Calculated properties

GGA-PBEsol predicts that the (1 0 0) surface plane of In3PAs2 (Imm2, No. 44) (8.5 Å film) has an electron affinity (EA) of 4.04 eV.